DFT results

Crystal, Space group, Case, Functional, Remark, Result
Pt₅Ni₄(110), I4/mmm, t_film = 11.3 Å, r²SCAN, -, density of states within about 0.2 eV of the Fermi level 1.028 states/eV per atom; spin polarisation near the Fermi level -61.10 %; largest spin moment on one atom 1.077 μB
Fe₄Co₄Ni₅(100), I4/m, t_film = 4.5 Å, PBEsol, -, density of states within about 0.2 eV of the Fermi level 1.216 states/eV per atom; spin polarisation near the Fermi level -69.21 %; largest spin moment on one atom 3.118 μB
Y₃Pt₂AgIn₃(101̄0), P6̄2m, t_film = 6.7 Å, WC, -, density of states within about 0.2 eV of the Fermi level 0.888 states/eV per atom
TiRh2Si, I4/mmm, "(100) surface, 3.9 Å film", HSE12s+SOC, -, density of states within about 0.2 eV of the Fermi level 0.601 states/eV per atom
CrMn₂Ga(110), P4/mmm, t_film = 8.0 Å, r²SCAN, doubtful, density of states within about 0.2 eV of the Fermi level 0.688 states/eV per atom; spin polarisation near the Fermi level -29.66 %; largest spin moment on one atom 3.993 μB
Au₄InSnSb₂(100), I4/mmm, t_film = 5.6 Å, HSE06, doubtful, density of states within about 0.2 eV of the Fermi level 0.469 states/eV per atom
YAu₄Zn₃(101̄0), R3̄m, t_film = 5.1 Å, HSE06, -, density of states within about 0.2 eV of the Fermi level 0.405 states/eV per atom
CoNi₂Se₄(001), C2/m, t_film = 5.3 Å, r²SCAN, -, density of states within about 0.2 eV of the Fermi level 0.739 states/eV per atom
TaAs, P63/mmc, "(10-10) surface, 8.7 Å film", r²SCAN, -, density of states within about 0.2 eV of the Fermi level 0.654 states/eV per atom
ZrTi₄Mn(110), C2/m, t_film = 7.8 Å, r²SCAN, "doubtful: the cells may differ in a second way, such as a distortion that only some of them made, so their differences needn't come from the stated change", density of states within about 0.2 eV of the Fermi level 1.297 states/eV per atom
LaYIrGa, Amm2, "(010) surface, 8.3 Å film", BEEF-vdW, -, density of states within about 0.2 eV of the Fermi level 0.946 states/eV per atom
Mg5Zr4, I4/mmm, -, r²SCAN, -, density of states within about 0.2 eV of the Fermi level 0.608 states/eV per atom
Hf₂ZrTiN₂(010), Amm2, t_film = 11.2 Å, MS-PBEl, -, density of states within about 0.2 eV of the Fermi level 0.739 states/eV per atom
Sc2Pd2Ag, P4/mbm, "(100) surface, 14.7 Å film", HISS, doubtful, density of states within about 0.2 eV of the Fermi level 0.586 states/eV per atom
Sc₆Se₂S₃(010), C2/m, t_film = 11.0 Å, r²SCAN, -, density of states within about 0.2 eV of the Fermi level 0.659 states/eV per atom
SrCu₃, R3̄m, -, TASK, -, density of states within about 0.2 eV of the Fermi level 0.307 states/eV per atom; mean Fermi velocity 7.779 10⁵ m/s
V₃Ga₂(100), P4/mbm, t_film = 6.5 Å, HISS, -, density of states within about 0.2 eV of the Fermi level 0.509 states/eV per atom
La₂AgCu, -, "(110) thin film, t ≈ 8 Å, outermost Ag atoms replaced with Mg", HSE06, -, density of states within about 0.2 eV of the Fermi level 0.826 states/eV per atom
Ti₂In₂N, R3̄m, -, vdW-DF2, -, density of states within about 0.2 eV of the Fermi level 0.597 states/eV per atom
Ta₂Ru, I4/mmm, -, r2SCAN+SOC, -, density of states within about 0.2 eV of the Fermi level 0.897 states/eV per atom; mean Fermi velocity 3.667 10⁵ m/s
Ag₂CuAl₂, Imm2, -, LDA, -, density of states within about 0.2 eV of the Fermi level 0.296 states/eV per atom
FrRbO₄, C2/m, -, r2SCAN+D3(BJ)-ATM, -, density of states within about 0.2 eV of the Fermi level 1.896 states/eV per atom
V₃WAl₂C₂(112̄0), P3m1, t_film = 5.8 Å, SOGGA, -, density of states within about 0.2 eV of the Fermi level 0.747 states/eV per atom
Mg₂Sc₃Pd₄, -, "(0001) thin film, around 9 Å in thickness, indices relative to the ordered structure's axes, outermost Sc exchanged for Y", HSE06, -, density of states within about 0.2 eV of the Fermi level 0.566 states/eV per atom